Simulation summary

1. dried amorphous SiO2, with strained, exposed Si and 1.4 free OH per nm², C atom (in CH3; bonded to 3 H, and to Si of the surface) of reacted GaMe3 (split into C2H6Ga (on O) and CH3 (on Si)), coverage 0.69 per nm²: PBEsol ΔSCF on r²SCAN+rVV10 geometries (remark: its lab check passed, but had no case like this; one small patch, and a learned potential made the glass; the surface is metastable, as it has a lower form; other products may be lower) C 1s XPS peak position on a binding-energy scale zeroed at the adsorbate-free surface's vacuum level and calibrated with one measured line 290.29 eV